Simulation summary

As measured, HgSe (F-43m) has a = 6.084 Å (zincblende, 298 K) and a density of 8.239 g/cm³ (tiemannite, X-ray). According to GGA-PBE, zinc-blende HgSe has an a of 6.260 Å, a crystal density of 7.568 g/cm3, an average distance from each atom to its closest neighbor of 2.711 Å and a shortest interatomic distance d_min of 2.711 Å.

At the GGA-PBEsol level, an As_Si center in Co2HfSi2 (space group I4/mmm) (1 in 10) shows an a of 3.694 Å, a cell parameter along the c axis of 9.565 Å, a doped-site bond distance d_avg, averaged over the 5 nearest neighbours of 2.283 Å and a ΔV/V (per-atom volumes) of 0.678 %.

According to GGA-PBE, PdNiGeSi (space group Pmn21) has an a of 3.436 Å, a cell length b of 5.590 Å, a cell parameter along the c axis of 6.029 Å, a crystal density of 7.623 g/cm3, an average distance from each atom to its closest neighbor of 2.393 Å and a shortest interatomic distance d_min of 2.353 Å.

According to r2SCAN meta-GGA, a Bi_Ge center in ordered Ge0.1Si0.9 (space group I-4) (1 in 4) has an a of 8.677 Å, a cell parameter along the c axis of 5.481 Å, a doped-site bond distance d_avg, averaged over the 4 nearest neighbours of 2.651 Å and a ΔV/V (per-atom volumes) of 1.419 %.